| Formula | System | Theory | Remark | Removal energy at the easiest site found, with any ligands taken from the surface [eV] |
|---|---|---|---|---|
| O-covered Al(111) at a coverage of 1.2 O atoms/nm², starting from the clean surface | removal of one surface atom as Al(g), 0.83 nm² surface cell | rev-vdW-DF2//r2SCAN+rVV10 | not checked against measurements; an upper bound | 4.21 |
| Si(110), with one H on each top Si atom, after replacing 2.4 H per nm² by F | removal of one surface atom as SiF(g), 1.25 nm² cell | r2SCAN+rVV10 | not checked against measurements; an upper bound | 5.66 |
| HBr-adsorbed anatase TiO₂(101) (2.6 HBr/nm², initially bare) | removal of one surface atom as H2O(g), 1.16 nm² surface cell | rev-vdW-DF2//r2SCAN+rVV10 | not checked against measurements; an upper bound | 1.21 |
| SnO₂(110) (rutile, fluorinated, 4.7 terminal + 4.7 bridging F per nm²) after 1:2 replacement of O by F at 3.1 O sites per nm² | removal of one surface atom as SnF4(g), 1.29 nm² surface cell | HSE06//r2SCAN+rVV10 | not checked against measurements; a rebuilt layer, which a real surface needn't reach; an upper bound; sensitive to the slab's thickness | 0.43 |
| Si₀.₅Ge₀.₅(100)-2×1 with one H per dimer atom, post-adsorption of 4.9 HF/nm² | removal of one surface atom as SiF4(g), 1.23 nm² surface cell | HSE06//r2SCAN+rVV10 | not checked against measurements; a rebuilt layer, which a real surface needn't reach; an upper bound; one random arrangement of the alloy | 2.06 |
| AlN(10-10), with one OH on each top Al and one H on each top N, after adsorbing 2.2 HF per nm² | removal of one surface atom as NH3(g), 0.93 nm² surface cell | RPBE//r2SCAN+rVV10 | not checked against measurements; a rebuilt layer, which a real surface needn't reach; an upper bound; the starting surface has a lower form | -0.44 |
| clean NiAl(110) surface after uptake of 4.3 F atoms/nm² | removal of one surface atom as NiF2(g), 0.92 nm² surface cell | RPBE//r2SCAN+rVV10 | not checked against measurements; a rebuilt layer, which a real surface needn't reach; an upper bound | 4.93 |
| hydroxylated wurtzite ZnO(0001) (5.6 bridging OH nm⁻²) after F substitution of 1.8 OH nm⁻² | removal of one surface atom as ZnF2(g), 1.08 nm² surface cell | RPBE//r2SCAN+rVV10 | not checked against measurements; an upper bound; the polar slab has an unscreened field | 2.89 |
| initially bare TiN(100) with 1.4 × 10¹⁴ N cm⁻² replaced by O | removal of one surface atom as NO(g), 0.71 nm² surface cell | rev-vdW-DF2//r2SCAN+rVV10 | not checked against measurements; an upper bound | 9.72 |
| H-terminated Ge(111) (one H per top Ge atom) with 2.4 H per nm² replaced by I | removal of one surface atom as GeI2(g), 1.25 nm² surface cell | rev-vdW-DF2//r2SCAN+rVV10 | not checked against measurements; an upper bound | 4.45 |
| S-covered Mo(100) at a coverage of 10.1 S atoms/nm², starting from the clean surface | removal of one surface atom as Mo(g), 0.79 nm² surface cell | rev-vdW-DF2//r2SCAN+rVV10 | not checked against measurements; an upper bound; r2SCAN+rVV10's magnetism here may be an artefact | 7.54 |
| initially bare amorphous InGaZnO4, after replacing 0.9 O per nm² by 2 Br each | removal of one surface atom as ZnBr2(g), 1.16 nm² cell | RPBE//r2SCAN+rVV10 | not checked against measurements; an upper bound; one patch of a glass that a learned potential made | 2.76 |
| Cl-covered Cu(110) at a coverage of 5.6 Cl atoms/nm², starting from the clean surface | removal of one surface atom as CuCl(g), 0.72 nm² surface cell | r2SCAN+rVV10 | not checked against measurements; an upper bound | 4.40 |
| clean RuAl(110) surface after uptake of 16.0 N atoms/nm² | removal of one surface atom as Ru(g), 1.00 nm² surface cell | rev-vdW-DF2//r2SCAN+rVV10 | not checked against measurements; a rebuilt layer, which a real surface needn't reach; an upper bound; r2SCAN+rVV10's magnetism here may be an artefact | 7.57 |
| amorphous HfO₂ with an initial OH coverage of 6.7 nm⁻², after substitution of 5.0 OH/nm² by F | removal of one surface atom as HfF4(g), 1.20 nm² surface cell | rev-vdW-DF2//r2SCAN+rVV10 | not checked against measurements; a rebuilt layer, which a real surface needn't reach; an upper bound; one patch of a glass that a learned potential made | 4.41 |
| F-terminated α-cristobalite SiO₂(101) surface (4.9 F/nm²) after adsorption of 1.2 HF molecules per nm² | removal of one surface atom as SiF4(g), 1.63 nm² surface cell | HSE06//r2SCAN+rVV10 | not checked against measurements; a rebuilt layer, which a real surface needn't reach; an upper bound | 2.18 |